Computed values

At the PBEsol level, NbN [Fm-3m, cubic] (stretched equally in all directions within (100), thickness unconstrained) (remark: not checked against measurements; in r2SCAN the structure is unstable, or nearly so, even before it's strained; earlier instabilities weren't tested) shows an ideal biaxial strength (first maximum of the true stress) of 41.5 GPa and an in-plane equibiaxial strain ΔL/L0 at the stress peak of 14 %. At the PBEsol level, AlAs [F-43m, cubic] (stretched equally in all directions within (100), thickness unconstrained) (remark: not checked against measurements) shows an ideal biaxial strength (first maximum of the true stress) of 10.4 GPa and an in-plane equibiaxial strain ΔL/L0 at the stress peak of 18 %.